Calculated properties

Compound	System	Method	Remark	Result
substitutional Cl on the O site in amorphous Ga-Zn-O (Ga:Zn = 1:2)	O site with Zn nearest neighbors at 1.90, 1.92, 1.95 and 2.04 Å before doping, EC − EF = 0, energies referred to ½Cl2 and ½O2	HISS	a learned potential made the glass; not checked against measurements; one site in one model	formation energy (charge -1) 2.50 eV
NH on the Mo/Si-terminated (110) surface of tetragonal MoSi2	-	RPBE//rev-vdW-DF2	the same calculation in rev-vdW-DF2 missed its lab check	formation energy (against NH3(g) and H2(g)) -0.40 eV
amorphous indium gallium zinc oxide (In:Ga:Zn = 2:1:2 in atomic ratio) with interstitial oxygen	at a site where it rests at charge 0 as a peroxide ion, with O bonded to Zn at 2.10 Å, In at 2.20 Å, In at 2.21 Å, and O bonded to In at 2.28 Å, In at 2.41 Å, In at 2.51 Å, Fermi level at the conduction band minimum, against ½O2	HSE06 hybrid DFT	a learned potential made the glass; not checked against measurements, and a related check on crystals missed; a single hole may be bound too weakly; one site in one model	formation energy (charge -1) 0.66 eV
cyclic CCH(O)CHCHCH adsorbed on the Rh(211) surface	-	rev-vdW-DF2	this method missed its lab check	formation energy (against H2O(g), CH4(g) and H2(g)) 5.05 eV